DFT-HSE06 gives Sn on the Te site in rhombohedral antimony telluride [R-3m, rhombohedral] (on the 6c site with 3 Sb neighbours at a mean 3.00 Å, with the pure elements as reservoirs) (remark: an unsure finite-size correction; a lower state may be missing; not checked against measurements) a defect formation energy at mid-gap of 0.52 eV, a thermodynamically stable charge state at EF = E_VBM + Eg/2 of -2 e, a defect formation energy at the valence band maximum (q = -1) of 0.94 eV and a defect formation energy at the valence band maximum (q = -2) of 0.95 eV.

r2SCAN with HSE06 band edges predicts that Al on the Si site in alpha-quartz silica (with the pure elements as reservoirs) (remark: not checked against measurements) has a defect formation energy at mid-gap of 0.64 eV and a thermodynamically stable charge state at EF = E_VBM + Eg/2 of -1 e.

r2SCAN with HSE06 band edges predicts that La on the Zr site in HZO (HfZrO4) [P-1, triclinic] (an ordered alloy, with the pure elements as reservoirs) (remark: not checked against measurements) has a defect formation energy at mid-gap of 2.27 eV and a thermodynamically stable charge state at EF = E_VBM + Eg/2 of -1 e.

DFT-HSE06 gives interstitial B in cubic SrTiO3 [Pm-3m] (with the pure elements as reservoirs) (remark: a lower state may be missing; not checked against measurements) a defect formation energy at mid-gap of -3.34 eV, a thermodynamically stable charge state at EF = E_VBM + Eg/2 of 3 e and a defect formation energy at the valence band maximum (q = +3) of -8.33 eV.

DFT-HSE06 predicts that the Ta interstitial in zinc-blende GeSi (with the pure elements as reservoirs) (remark: a lower state may be missing; a hybrid suits this metal reservoir poorly; not checked against measurements) has a defect formation energy at mid-gap of 3.54 eV, a thermodynamically stable charge state at EF = E_VBM + Eg/2 of 0.00 e, a defect formation energy at the valence band maximum (q = +2) of 2.86 eV, a defect formation energy at the valence band maximum (q = +1) of 3.03 eV, a defect formation energy at the valence band maximum (q = 0) of 3.54 eV and a defect formation energy at the valence band maximum (q = -1) of 4.51 eV.

rev-vdW-DF2 with HSE06 band edges gives Ta on the Sc site in ScAl7N8 [Cm, monoclinic] (an ordered alloy, with the pure elements as reservoirs) (remark: not checked against measurements) a defect formation energy at mid-gap of 1.97 eV and a thermodynamically stable charge state at EF = E_VBM + Eg/2 of 2 e.

DFT-HSE06 gives Si on the Se site in 2H-tungsten diselenide (with the pure elements as reservoirs) (remark: not checked against measurements) a defect formation energy at mid-gap of 2.84 eV, a thermodynamically stable charge state at EF = E_VBM + Eg/2 of -1 e, a defect formation energy at the valence band maximum (q = 0) of 3.03 eV, a defect formation energy at the valence band maximum (q = -1) of 3.60 eV and a defect formation energy at the valence band maximum (q = -2) of 4.96 eV.

r2SCAN with HSE06 band edges gives Ce on the Ge site in rutile germanium dioxide (with the pure elements as reservoirs) (remark: not checked against measurements) a defect formation energy at mid-gap of -2.09 eV and a thermodynamically stable charge state at EF = E_VBM + Eg/2 of 0.00 e.

r2SCAN with HSE06 band edges predicts that Co on the Ti site in tetragonal perovskite lead titanate (with the pure elements as reservoirs) (remark: not checked against measurements) has a defect formation energy at mid-gap of 6.52 eV and a thermodynamically stable charge state at EF = E_VBM + Eg/2 of -1 e.

r2SCAN with HSE06 band edges gives interstitial Ni in bixbyite In2O3 [Ia-3] (with the pure elements as reservoirs) (remark: a lower state may be missing; not checked against measurements) a defect formation energy at mid-gap of -0.18 eV and a thermodynamically stable charge state at EF = E_VBM + Eg/2 of 2 e.

DFT-HSE06 gives P on O's site in α-Ga2O3 [R-3c] (with the pure elements as reservoirs) (remark: not checked against measurements) a defect formation energy at mid-gap of 4.63 eV, a thermodynamically stable charge state at EF = E_VBM + Eg/2 of 5 e, a defect formation energy at the valence band maximum (q = +5) of -6.96 eV, a defect formation energy at the valence band maximum (q = +4) of -4.53 eV, a defect formation energy at the valence band maximum (q = +3) of -1.97 eV and a defect formation energy at the valence band maximum (q = +1) of 3.88 eV.

rev-vdW-DF2 with HSE06 band edges predicts that interstitial O in 3C-SiC [F-43m] (with the pure elements as reservoirs) (remark: a lower state may be missing; not checked against measurements) has a defect formation energy at mid-gap of 1.17 eV and a thermodynamically stable charge state at EF = E_VBM + Eg/2 of 0.00 e.

DFT-HSE06 gives W on Hf's site in monoclinic HfO2 [P21/c] (with the pure elements as reservoirs) (remark: a hybrid suits this metal reservoir poorly; not checked against measurements) a defect formation energy at mid-gap of 5.57 eV, a thermodynamically stable charge state at EF = E_VBM + Eg/2 of 1 e, a defect formation energy at the valence band maximum (q = +2) of -0.08 eV, a defect formation energy at the valence band maximum (q = +1) of 2.73 eV, a defect formation energy at the valence band maximum (q = 0) of 6.19 eV and a defect formation energy at the valence band maximum (q = -1) of 11.44 eV.

rev-vdW-DF2 with HSE06 band edges gives Er on Al's site in wurtzite AlN [P63mc] (with the pure elements as reservoirs) (remark: not converged with the cell's size; the guest's 4f shell is frozen; not checked against measurements) a defect formation energy at mid-gap of 1.50 eV and a thermodynamically stable charge state at EF = E_VBM + Eg/2 of 0.00 e.

DFT-HSE06 gives Ge on the Al site in In3AlAs4 [P-43m, cubic] (an ordered alloy, with the pure elements as reservoirs) (remark: not checked against measurements) a defect formation energy at mid-gap of 1.21 eV, a thermodynamically stable charge state at EF = E_VBM + Eg/2 of 1 e and a defect formation energy at the valence band maximum (q = +1) of 0.69 eV.

rev-vdW-DF2 with HSE06 band edges gives Mg on the Si site in sinoite (disilicon dinitride oxide) (with the pure elements as reservoirs) (remark: an unsure finite-size correction; not checked against measurements) a defect formation energy at mid-gap of 2.15 eV and a thermodynamically stable charge state at EF = E_VBM + Eg/2 of -2 e.

rev-vdW-DF2 with HSE06 band edges predicts that B on P's site in In4AsP3 [P-43m] (an ordered alloy, with the pure elements as reservoirs) (remark: not checked against measurements) has a defect formation energy at mid-gap of 2.98 eV and a thermodynamically stable charge state at EF = E_VBM + Eg/2 of -2 e.

DFT-HSE06 gives Cl on As's site in zinc-blende AlAs [F-43m] (with the pure elements as reservoirs) (remark: not checked against measurements) a defect formation energy at mid-gap of 1.09 eV, a thermodynamically stable charge state at EF = E_VBM + Eg/2 of 2 e, a defect formation energy at the valence band maximum (q = +2) of -1.00 eV and a defect formation energy at the valence band maximum (q = 0) of 1.92 eV.

DFT-HSE06 predicts that interstitial Cu in anatase TiO2 [I41/amd] (with the pure elements as reservoirs) (remark: a lower state may be missing; not checked against measurements) has a defect formation energy at mid-gap of -1.16 eV, a thermodynamically stable charge state at EF = E_VBM + Eg/2 of 2 e, a defect formation energy at the valence band maximum (q = +3) of -6.13 eV, a defect formation energy at the valence band maximum (q = +2) of -4.84 eV and a defect formation energy at the valence band maximum (q = +1) of -1.70 eV.

rev-vdW-DF2 with HSE06 band edges predicts that As on the Ti site in rhombohedral barium titanate (with the pure elements as reservoirs) (remark: not checked against measurements) has a defect formation energy at mid-gap of 6.19 eV and a thermodynamically stable charge state at EF = E_VBM + Eg/2 of 1 e.

rev-vdW-DF2 with HSE06 band edges gives Cr on the W site in 2H-tungsten disulfide (with the pure elements as reservoirs) (remark: not checked against measurements) a defect formation energy at mid-gap of 0.47 eV and a thermodynamically stable charge state at EF = E_VBM + Eg/2 of 0.00 e.

rev-vdW-DF2 with HSE06 band edges gives Se on Ge's site in diamond-cubic Ge [Fd-3m] (with the pure elements as reservoirs) (remark: an unsure finite-size correction; not checked against measurements) a defect formation energy at mid-gap of 1.26 eV and a thermodynamically stable charge state at EF = E_VBM + Eg/2 of 1 e.

DFT-HSE06 gives As on the P site in indium phosphide (InP) (with the pure elements as reservoirs) (remark: not checked against measurements) a defect formation energy at mid-gap of 0.03 eV, a thermodynamically stable charge state at EF = E_VBM + Eg/2 of 0.00 e and a defect formation energy at the valence band maximum (q = 0) of 0.03 eV.

r2SCAN with HSE06 band edges predicts that Ge on the In site in indium nitride (InN) (with the pure elements as reservoirs) (remark: an unsure finite-size correction; not checked against measurements) has a defect formation energy at mid-gap of -1.47 eV and a thermodynamically stable charge state at EF = E_VBM + Eg/2 of 1 e.